Relaxed structures from a DFT study of interstitial B at the coincidence interface of tetragonal MoSi2(110) with O-terminated α-quartz SiO2(0001)

They can include metastable forms and reference structures, such as a clean host or a free molecule. Learned potentials proposed many of the starting structures, and made any amorphous part.

A slab (BMo47O84Si129, net moment 1.7 μB), relaxed in r2SCAN with the first 48 atoms held:
261
Lattice="13.5521 0 0 6.7438 11.755 0 0 0 35.76" pbc="T T F"
Si 11.735 5.017 15.068
Si 16.52 6.663 15.313
Si 7.005 3.799 15.428
Si 12.997 10.16 15.391
Si 10.858 0.272 15.528
Si 2.146 1.629 15.549
O 11.549 3.495 15.582
Si 7.978 8.313 15.636
O 16.354 5.294 16.173
O 13.618 8.91 16.209
O 2.365 0.235 16.319
O 11.591 6.006 16.345
O 16.378 7.924 16.29
O 7.434 2.557 16.372
O 6.739 5.064 16.422
O 17.234 10.795 16.534
O 12.468 11.173 16.567
O 11.331 1.356 16.683
O 1.94 2.75 16.739
O 8.478 7.139 16.692
O 7.2 9.367 16.652
Si 11.523 3.014 17.177
Si 16.282 5.297 17.862
Si 13.972 9.064 17.891
Si 16.12 10.508 17.946
Si 11.7 5.409 17.984
Si 7.162 2.565 18.054
Si 7.144 5.148 18.103
Si 9.457 6.569 18.131
Si 7.121 10.484 18.069
Si 11.685 10.558 18.084
Mo 9.457 11.721 18.245
Si 2.705 2.8 18.276
Mo 13.926 4.008 18.313
Mo 7.139 7.89 18.349
Mo 16.287 7.909 18.286
Mo 18.447 11.67 18.331
Mo 7.171 0.005 18.384
Mo 4.936 3.928 18.43
Mo 9.439 3.941 18.351
Si 13.987 6.564 18.393
Mo 11.673 7.933 18.424
Si 9.317 1.348 18.528
Si 4.974 1.372 18.454
Si 4.962 6.47 18.463
Si 9.544 9.224 18.472
Si 18.451 9.164 18.571
Si 13.327 1.708 18.715
O 4.02 2.937 6.503
O 4.987 1.682 6.691
O 5.432 7.737 6.85
O 13.779 0.622 6.863
O 8.92 5.309 6.886
O 11.012 8.506 6.965
O 15.117 11.375 7.11
O 15.074 5.352 7.188
O 7.628 11.168 7.712
Si 4.434 2.477 7.997
O 8.367 6.204 8.111
O 17.595 9.543 8.065
O 11.452 7.615 8.235
O 15.634 4.368 8.334
Si 5.094 8.263 8.332
Si 9.087 4.776 8.403
O 16.236 9.176 8.429
Si 13.546 0.546 8.461
Si 10.579 8.975 8.453
Si 15.377 10.636 8.485
Si 14.602 5.572 8.723
O 5.467 3.342 8.871
O 3.417 1.7 8.966
O 8.162 3.586 8.967
O 9.076 8.889 8.961
O 12.121 0.21 9.079
O 10.516 4.704 9.111
O 6.397 8.836 9.107
O 13.122 5.207 9.18
O 11.345 10.195 9.184
O 4.346 7.209 9.312
O 14.043 10.126 9.265
O 14.308 1.577 9.436
O 16.227 11.61 9.482
O 15.197 6.769 9.617
Si 6.767 3.547 9.797
Si 7.783 8.754 9.907
Si 11.769 5.091 10.046
Si 2.24 1.772 10.06
Si 12.688 10.22 10.107
Si 10.925 0.047 10.151
Si 16.657 7.014 10.31
O 6.63 4.959 10.57
O 7.83 7.363 10.733
O 6.849 2.326 10.847
O 2.299 3.21 10.775
O 11.477 6.482 10.826
O 7.868 10.001 10.946
O 10.854 1.418 10.998
O 12.666 11.581 10.989
O 2.452 0.579 11.141
O 11.972 3.877 11.105
O 3.409 5.647 11.137
O 12.581 8.936 11.087
O 17.999 10.539 11.129
O 16.55 8.273 11.332
Si 7.287 6.073 11.529
Si 6.498 1.088 11.808
Si 2.72 4.363 11.815
Si 12.041 7.62 11.83
Si 11.324 2.638 11.919
Si 8.5 11.106 11.929
Si 17.297 9.47 12.123
O 8.595 5.429 12.245
O 14.88 4.822 12.501
O 7.882 0.681 12.562
O 6.133 6.499 12.577
O 13.293 7.011 12.642
O 10.002 3.185 12.688
O 3.8 3.753 12.843
O 10.805 8.069 12.796
O 7.251 11.66 12.804
O 5.362 1.559 12.875
O 12.452 2.073 12.942
O 9.65 10.468 12.882
O 16.197 10.279 13.006
O 18.444 8.818 13.079
Si 9.337 4.507 13.334
Si 14.187 5.937 13.437
Si 15.329 11.479 13.646
Si 13.248 0.925 13.744
Si 4.568 2.669 13.743
Si 5.538 7.471 13.715
Si 10.365 9.305 13.742
O 10.549 5.351 14.017
O 15.357 6.734 14.196
O 8.23 4.088 14.431
O 13.206 5.15 14.447
O 11.713 9.812 14.478
O 14.146 10.862 14.54
O 12.171 0.048 14.615
O 9.581 0.608 14.608
O 4.425 6.691 14.582
O 6.829 7.839 14.638
O 14.325 1.653 14.709
O 3.458 1.943 14.671
O 5.636 3.469 14.653
O 9.279 8.839 14.869
Mo 1.568 1.972 20.506
Si 8.338 3.292 20.511
Si 12.814 3.398 20.526
Si 6.069 4.569 20.543
Si 10.57 4.594 20.462
Si 15.08 4.619 20.495
Si 10.585 7.221 20.548
Si 15.122 7.236 20.526
Si 8.281 8.502 20.549
Si 12.826 8.545 20.524
Si 8.318 11.125 20.506
Si 12.832 11.108 20.513
Si 17.315 11.123 20.494
Si 8.293 0.639 20.61
Si 3.797 0.652 20.558
Mo 6.053 1.974 20.628
Mo 10.598 1.961 20.593
Si 3.818 3.317 20.573
Mo 3.806 5.923 20.621
Mo 8.319 5.919 20.558
Mo 12.839 5.933 20.575
Si 6.08 7.207 20.589
Si 17.305 8.513 20.629
Mo 6.066 9.816 20.632
Mo 10.551 9.834 20.643
Mo 15.091 9.817 20.622
Si 12.839 0.563 20.675
Mo 2.671 0.043 22.845
Mo 11.728 0.027 22.844
Si 4.95 1.333 22.816
Si 9.465 1.337 22.78
Si 13.995 1.351 22.816
Si 2.673 2.64 22.799
Si 7.188 2.632 22.839
Si 11.707 2.646 22.816
Mo 4.936 3.945 22.841
Mo 9.454 3.946 22.812
Mo 13.97 3.94 22.799
Si 7.206 5.258 22.808
Si 11.71 5.262 22.811
Si 16.231 5.258 22.823
Si 9.428 6.547 22.791
Si 4.924 6.553 22.819
Si 13.949 6.563 22.783
Mo 11.701 7.86 22.84
Si 9.44 9.172 22.827
Si 13.961 9.178 22.805
Si 11.695 10.474 22.85
Si 16.198 10.463 22.81
Mo 7.199 0.024 22.858
Mo 7.182 7.866 22.867
Mo 16.221 7.863 22.858
Si 18.491 9.178 22.852
Si 7.177 10.462 22.867
Mo 10.566 1.994 25.038
Si 15.123 4.62 25.045
Si 3.79 0.654 25.09
Si 8.306 0.679 25.099
Si 12.831 0.695 25.074
Mo 1.559 2.002 25.062
Mo 6.053 1.979 25.111
Si 3.825 3.293 25.135
Si 8.327 3.306 25.071
Si 12.846 3.309 25.103
Si 6.046 4.579 25.09
Si 10.563 4.588 25.072
Mo 3.804 5.898 25.067
Mo 8.322 5.897 25.092
Mo 12.861 5.888 25.091
Si 6.061 7.218 25.145
Si 10.593 7.218 25.089
Si 15.097 7.235 25.051
Si 8.298 8.493 25.135
Si 12.819 8.506 25.107
Si 17.384 8.534 25.111
Mo 10.555 9.815 25.082
Mo 15.082 9.823 25.094
Si 8.293 11.118 25.125
Si 12.827 11.129 25.145
Si 17.346 11.138 25.073
Mo 6.029 9.833 25.15
Si 13.99 1.456 27.209
B 11.105 2.378 27.151
Mo 16.273 7.983 27.232
Mo 7.203 0.045 27.323
Mo 11.71 0.152 27.26
Si 2.714 2.451 27.347
Si 7.226 2.666 27.319
Mo 9.453 3.967 27.264
Mo 14.056 3.996 27.292
Si 7.143 5.175 27.298
Si 11.666 5.202 27.283
Si 16.26 5.468 27.333
Si 9.508 6.594 27.345
Mo 11.734 7.823 27.266
Si 16.238 10.647 27.27
Mo 9.358 11.719 27.278
Si 4.894 1.164 27.365
Si 9.384 1.373 27.358
Mo 4.927 3.894 27.362
Si 4.913 6.57 27.375
Si 13.982 6.611 27.396
Mo 7.154 7.794 27.351
Si 9.48 9.141 27.353
Si 13.958 9.225 27.403
Si 11.623 10.394 27.384
Si 7.121 10.358 27.486
Mo 18.367 9.212 27.829
Mo 12.384 2.887 28.669
Si 2.695 3.956 29.065
Si 13.497 0.352 29.205
Si 5.993 2.071 29.201
Si 8.266 5.932 29.19
Si 15.61 9.451 29.249
Si 12.938 5.441 29.286

A slab (Mo47O84Si129, net moment 1.5 μB), relaxed in r2SCAN with the first 48 atoms held:
260
Lattice="13.5521 0 0 6.7438 11.755 0 0 0 35.76" pbc="T T F"
Si 11.735 5.017 15.068
Si 16.52 6.663 15.313
Si 7.005 3.799 15.428
Si 12.997 10.16 15.391
Si 10.858 0.272 15.528
Si 2.146 1.629 15.549
O 11.549 3.495 15.582
Si 7.978 8.313 15.636
O 16.354 5.294 16.173
O 13.618 8.91 16.209
O 2.365 0.235 16.319
O 11.591 6.006 16.345
O 16.378 7.924 16.29
O 7.434 2.557 16.372
O 6.739 5.064 16.422
O 17.234 10.795 16.534
O 12.468 11.173 16.567
O 11.331 1.356 16.683
O 1.94 2.75 16.739
O 8.478 7.139 16.692
O 7.2 9.367 16.652
Si 11.523 3.014 17.177
Si 16.282 5.297 17.862
Si 13.972 9.064 17.891
Si 16.12 10.508 17.946
Si 11.7 5.409 17.984
Si 7.162 2.565 18.054
Si 7.144 5.148 18.103
Si 9.457 6.569 18.131
Si 7.121 10.484 18.069
Si 11.685 10.558 18.084
Mo 9.457 11.721 18.245
Si 2.705 2.8 18.276
Mo 13.926 4.008 18.313
Mo 7.139 7.89 18.349
Mo 16.287 7.909 18.286
Mo 18.447 11.67 18.331
Mo 7.171 0.005 18.384
Mo 4.936 3.928 18.43
Mo 9.439 3.941 18.351
Si 13.987 6.564 18.393
Mo 11.673 7.933 18.424
Si 9.317 1.348 18.528
Si 4.974 1.372 18.454
Si 4.962 6.47 18.463
Si 9.544 9.224 18.472
Si 18.451 9.164 18.571
Si 13.327 1.708 18.715
O 4.032 2.927 6.502
O 4.997 1.671 6.7
O 13.78 0.619 6.865
O 8.921 5.303 6.888
O 5.431 7.738 6.85
O 11.014 8.506 6.966
O 15.121 11.378 7.111
O 15.068 5.359 7.183
O 7.627 11.164 7.714
Si 4.436 2.47 7.999
O 8.365 6.197 8.113
O 17.594 9.542 8.067
O 11.451 7.612 8.235
O 15.63 4.369 8.323
Si 5.092 8.261 8.333
Si 9.085 4.77 8.405
O 16.233 9.174 8.427
Si 13.544 0.542 8.462
Si 10.577 8.972 8.453
Si 15.376 10.634 8.485
Si 14.599 5.572 8.72
O 5.464 3.336 8.878
O 3.412 1.697 8.964
O 8.16 3.578 8.967
O 9.073 8.884 8.957
O 12.117 0.207 9.078
O 10.514 4.699 9.116
O 6.393 8.833 9.111
O 13.12 5.205 9.18
O 11.34 10.191 9.189
O 4.343 7.205 9.31
O 14.038 10.124 9.259
O 14.305 1.573 9.438
O 16.224 11.606 9.487
O 15.195 6.765 9.619
Si 6.767 3.545 9.8
Si 7.782 8.754 9.908
Si 11.768 5.09 10.047
Si 2.237 1.772 10.06
Si 12.687 10.219 10.106
Si 10.923 0.047 10.152
Si 16.656 7.013 10.311
O 6.633 4.962 10.565
O 7.83 7.367 10.74
O 2.295 3.215 10.768
O 11.477 6.484 10.822
O 6.848 2.33 10.857
O 7.871 10.006 10.94
O 10.853 1.422 10.993
O 12.668 11.583 10.984
O 2.451 0.585 11.147
O 11.972 3.88 11.11
O 3.408 5.649 11.142
O 12.586 8.936 11.09
O 17.999 10.542 11.133
O 16.549 8.275 11.328
Si 7.289 6.072 11.53
Si 6.501 1.085 11.81
Si 2.723 4.359 11.814
Si 12.044 7.618 11.829
Si 11.325 2.638 11.919
Si 8.502 11.106 11.929
Si 17.298 9.469 12.123
O 8.598 5.425 12.242
O 14.886 4.814 12.511
O 7.887 0.674 12.558
O 6.136 6.491 12.58
O 13.296 7.003 12.637
O 10.003 3.182 12.691
O 3.808 3.742 12.831
O 10.809 8.067 12.798
O 7.253 11.654 12.808
O 5.369 1.548 12.884
O 12.453 2.069 12.939
O 9.653 10.465 12.878
O 16.201 10.274 13.012
O 18.447 8.813 13.074
Si 9.338 4.505 13.334
Si 14.189 5.933 13.438
Si 15.331 11.475 13.646
Si 13.249 0.922 13.745
Si 4.572 2.663 13.742
Si 5.54 7.468 13.714
Si 10.367 9.303 13.742
O 10.549 5.351 14.017
O 15.356 6.735 14.197
O 8.23 4.089 14.43
O 13.206 5.149 14.448
O 11.713 9.812 14.479
O 14.146 10.862 14.539
O 12.171 0.047 14.615
O 9.581 0.607 14.608
O 4.424 6.69 14.581
O 6.829 7.837 14.639
O 14.325 1.653 14.71
O 3.457 1.944 14.67
O 5.636 3.469 14.654
O 9.278 8.839 14.867
Mo 1.567 1.97 20.506
Si 8.337 3.29 20.509
Si 12.814 3.395 20.532
Si 6.065 4.568 20.541
Si 10.571 4.592 20.457
Si 15.076 4.617 20.505
Si 10.585 7.223 20.545
Si 15.122 7.237 20.522
Si 8.28 8.503 20.548
Si 12.827 8.548 20.522
Si 8.317 11.126 20.506
Si 12.835 11.111 20.516
Si 17.315 11.126 20.495
Si 8.297 0.642 20.618
Si 3.796 0.652 20.56
Mo 6.052 1.975 20.629
Mo 10.6 1.962 20.603
Si 3.814 3.316 20.574
Mo 3.803 5.921 20.621
Mo 8.318 5.918 20.553
Mo 12.837 5.933 20.569
Si 6.077 7.207 20.587
Si 17.303 8.514 20.624
Mo 6.065 9.82 20.63
Mo 10.551 9.836 20.642
Mo 15.092 9.821 20.623
Si 12.838 0.567 20.679
Mo 2.671 0.042 22.848
Si 4.948 1.332 22.815
Si 9.478 1.343 22.806
Si 13.993 1.355 22.824
Si 2.665 2.638 22.804
Si 7.188 2.629 22.835
Si 11.709 2.645 22.843
Mo 4.929 3.94 22.841
Mo 9.453 3.942 22.81
Mo 13.97 3.94 22.805
Si 7.2 5.254 22.791
Si 11.714 5.262 22.789
Si 16.223 5.253 22.832
Si 4.916 6.549 22.819
Si 9.427 6.549 22.776
Si 13.948 6.563 22.769
Mo 11.701 7.867 22.834
Mo 16.22 7.865 22.849
Si 9.44 9.175 22.823
Si 13.963 9.185 22.803
Si 18.49 9.175 22.835
Si 16.199 10.469 22.816
Mo 7.205 0.03 22.868
Mo 11.724 0.03 22.853
Mo 7.179 7.862 22.859
Si 7.179 10.46 22.871
Si 11.698 10.478 22.853
Si 10.555 4.596 25.026
Si 15.099 7.238 25.014
Si 3.784 0.647 25.088
Si 8.326 0.69 25.133
Si 12.843 0.686 25.076
Mo 1.556 1.999 25.077
Mo 6.054 1.977 25.109
Mo 10.599 2.022 25.113
Si 3.809 3.287 25.139
Si 8.329 3.301 25.061
Si 6.033 4.569 25.069
Si 15.085 4.599 25.093
Mo 3.791 5.887 25.077
Mo 8.316 5.891 25.064
Mo 12.851 5.913 25.061
Si 6.059 7.205 25.137
Si 10.597 7.226 25.058
Si 8.304 8.483 25.128
Si 12.827 8.525 25.108
Si 17.387 8.535 25.087
Mo 6.042 9.813 25.116
Mo 10.56 9.811 25.089
Mo 15.087 9.837 25.097
Si 8.291 11.111 25.129
Si 17.36 11.139 25.085
Si 12.817 3.303 25.191
Si 12.838 11.135 25.16
Si 13.911 1.536 27.22
Si 7.112 5.169 27.237
Si 11.652 5.218 27.174
Mo 16.295 7.965 27.19
Mo 7.211 0.074 27.348
Mo 11.754 0.101 27.255
Si 4.88 1.172 27.331
Si 7.235 2.655 27.279
Mo 9.458 3.996 27.269
Si 9.505 6.597 27.253
Si 14.025 6.678 27.26
Mo 7.191 7.711 27.345
Mo 11.747 7.814 27.292
Si 16.264 10.663 27.271
Mo 9.329 11.705 27.302
Si 9.534 1.425 27.428
Si 2.681 2.448 27.364
Mo 4.919 3.864 27.367
Mo 13.954 4.067 27.355
Si 16.27 5.457 27.361
Si 4.922 6.571 27.373
Si 9.495 9.129 27.37
Si 7.119 10.195 27.392
Si 11.631 10.399 27.385
Si 14.032 9.242 27.46
Mo 11.729 2.692 27.861
Mo 18.291 9.181 28.015
Si 0.368 0.097 29.044
Si 2.643 3.952 29.087
Si 8.348 5.811 29.11
Si 12.777 5.852 29.122
Si 6.022 2.049 29.171
Si 15.819 9.424 29.272
